Calculated properties

| Compound | Symmetry | System | Method | Result | observed |
|---|---|---|---|---|---|
| TaRu3 | Pm-3m | - | PBE | atomic volume 14.8 Å³ per atom | - |
| ordered NbMoS$_{0.5}$Se$_{3.5}$ | P3m1 | -1.6% uniaxial deformation along [1-100] | PBE+D3(BJ) | E(ε) − E(0) 2.628 meV atom⁻¹; uniaxial normal stress (compression negative) -2.494 GPa | - |
| Cu$_2$FeSnS$_4$ | I-42m | - | PBE | lattice parameter a 5.484 angstrom; c 10.75 angstrom; density ρ 4.417 g cm⁻³; mean nearest-neighbour distance 2.331 angstrom; shortest center-to-vertex distance in the S coordination polyhedron 2.301 angstrom; longest S bond length in the first coordination shell 2.502 angstrom | a = 5.47, c = 10.75 Å (tI16 sphalerite superstructure), density 4.4 g/cm³ (stannite, mineral specific gravity) |
| CuNi$_4$FeS$_8$ | F-43m | +2% [111] uniaxial strain, lateral dimensions fixed | PBE | DOS near E$_F$ (about ±0.4 eV) 0.595 states/eV per atom | - |